First-principles data

| crystal | space group | case | experimental value | theory | calculated VBM–CBM gap [eV] |
|---|---|---|---|---|---|
| monoclinic LaGa₃O₆ | Pc | - | - | HSE06 | 3.96 |
| tetragonal RuIn₃ | P4₂/mnm | ε_biax = +2.4% in the (110) plane, all other strains zero | - | HSE06 | 0.58 |
| rhombohedral ordered In₀.₅Al₂.₅N₂P | R3 | - | - | r²SCAN | 1.74 |
| tetragonal Sc₃Zn₂Sn | P4/mmm | - | - | vdW-DF2 | 0.00 |
| cubic RuPtP | F4̄3m | - | - | r2SCAN+SOC | 0.00 |
| tetragonal ordered AgAl₀.₅Ga₀.₅S₂ | I4̄ | - | - | LDA | 1.30 |
| rhombohedral Ga₇P₂Sb₅ | R3m | - | - | WC | 0.00 |
| rock-salt NaBr | Fm-3m | - | band gap = 7.5 eV (rock-salt, approximate) | HSE06@PBE | 5.32 |
| orthorhombic BaAlGaSe₄ | Ama2 | - | - | r²SCAN | 2.84 |
| monoclinic IrSnSe₄ | C2/m | - | - | HSE06+D3(BJ) | 0.00 |
| YZrSnC | P-6m2 | - | - | PBEsol | 0.00 |
| tetragonal Al₄NP₂As | P4̄m2 | - | - | evGW@r2SCAN | 2.06 |